formula  symmetry  system  method  E_f [eV]
NiCo2S4  Fd-3m  neutral S vacancy, S-rich  r2SCAN  2.7